Calculated properties

DFT (r2SCAN) predicts that PtNi (space group R-3m) (antiferromagnetic order between adjacent (11-20) planes) (remark: doubtful: it includes the strain energy of another functional's geometry) has an E − E(FM start) of 132.2 meV per Ni atom. MS0 gives CsRbCdNiF6 (space group F-43m) (antiferromagnetic order between adjacent (111) planes) (remark: doubtful: it includes the strain energy of another functional's geometry) an E − E(FM start) of -11.38 meV per Ni atom. hybrid DFT (HSE06) predicts that K2NiPbO4 (space group P2/m) (spins alternating (001) planes) (remark: doubtful: it includes the strain energy of another functional's geometry) has an E − E(FM start) of -0.11 meV per Ni atom. DFT-PBEsol predicts that La2NiGaO6 (space group C2/m) (no spin) has an E − E(FM start) of 66.88 meV per Ni atom.